Calculated properties

HfPt2Ni (P4/mmm, No. 123) by GAM → frequency of the lowest Γ-point optical mode (negative values denote imaginary frequencies) 121.9 cm⁻¹